DFT results

We ran HSE06 + SOC on electrons in La1 P3 Sr3 in P2_13 and found that its maximum PF/τ at room temperature is 12 ×10¹⁰ W/(m K² s), its maximum PF/τ at 600 K is 27 ×10¹⁰ W/(m K² s) and its maximum PF/τ at 900 K is 33 ×10¹⁰ W/(m K² s). When holes in Be1 O2 Zn1 in I-42d is calculated with HSE06 + SOC, the maximum PF/τ at room temperature is 23 ×10¹⁰ W/(m K² s), the maximum PF/τ at 600 K is 53 ×10¹⁰ W/(m K² s) and the maximum PF/τ at 900 K is 66 ×10¹⁰ W/(m K² s).